Simulation summary

| Formula | Space group | Case | Functional | Result |
|---|---|---|---|---|
| AuCuSi | F$\bar{4}$3m | - | optB88-vdW | electronic DOS in a window of about ±0.2 eV centered on the Fermi energy 0.363 states/eV per atom; Fermi-surface average of v$_F$ 11.11 10⁵ m/s |
| TiGaSi | Cmcm | biaxially strained by +2.4% in the (001) plane | r²SCAN+SOC | electronic DOS in a window of about ±0.2 eV centered on the Fermi energy 0.483 states/eV per atom; E$_{strain}$ 11.28 meV atom⁻¹; average in-plane stress (σ$_{xx}$ + σ$_{yy}$)/2 (tensile > 0) 4.964 GPa |
| GaZn$_5$ | P$\bar{3}$m1 | using the GaAl$_5$ cell parameters | DFT (PBEsol) | electronic DOS in a window of about ±0.2 eV centered on the Fermi energy 0.318 states/eV per atom; direction-averaged Drude plasma frequency 10.78 eV; ħω_p,ab 10.73 eV; Drude ħω_p (c-axis component) 10.88 eV; product of resistivity and electron mean free path, averaged over directions 6.603 10⁻¹⁶ Ω m²; basal-plane ρλ 6.607 10⁻¹⁶ Ω m² |
| CaLaCu$_4$ | Imm2 | using the CaLaAu$_4$ cell parameters | LDA (VWN) | electronic DOS in a window of about ±0.2 eV centered on the Fermi energy 0.602 states/eV per atom |